According to B3LYP-D3(BJ) saddle energies with OrbMol vibrations in transition-state theory and a hole-coating simulation, (CH3)2CHBCl2 at a temperature of 100 °C has a log10 of the exposure that coats the hole, in Pa·s of 1.31 and a log10 of the slower surface's coated share of -3.41. At the B3LYP-D3(BJ) saddle energies with OrbMol vibrations in transition-state theory and a hole-coating simulation level, B(OMe)2(N1CC1), 450 °C shows a log10 of the exposure that coats the hole, in Pa·s of 4.82 and a log10 of the slower surface's coated share of -2.46. At the B3LYP-D3(BJ) saddle energies with OrbMol vibrations in transition-state theory and a hole-coating simulation level, Me2BSMe at 450 °C shows a log10 of the exposure that coats the hole, in Pa·s of 5.58. According to B3LYP-D3(BJ) saddle energies with OrbMol vibrations in transition-state theory and a hole-coating simulation, Ge(iPr)Cl2(NHEt), 200 °C has a log10 of the exposure that coats the hole, in Pa·s of 2.97 and a log10 of the slower surface's coated share of -0.39. According to B3LYP-D3(BJ) saddle energies with OrbMol vibrations in transition-state theory and a hole-coating simulation, SiHF2(NHiPr), 450 °C has a log10 of the exposure that coats the hole, in Pa·s of 5.16 and a log10 of the slower surface's coated share of -1.93. According to B3LYP-D3(BJ) saddle energies with OrbMol vibrations in transition-state theory and a hole-coating simulation, BMe(SC(C)(C)C)(SC(C)C), 150 °C has a log10 of the exposure that coats the hole, in Pa·s of 9.63 and a log10 of the slower surface's coated share of -0.04. At the B3LYP-D3(BJ) saddle energies with OrbMol vibrations in transition-state theory and a hole-coating simulation level, SiH3(NHMe), 250 °C shows a log10 of the exposure that coats the hole, in Pa·s of 5.23. According to B3LYP-D3(BJ) saddle energies with OrbMol vibrations in transition-state theory and a hole-coating simulation, SiH[N(CH3)2]3 at a temperature of 140 °C has a log10 of the exposure that coats the hole, in Pa·s of 6.13 and a log10 of the slower surface's coated share of -8.45.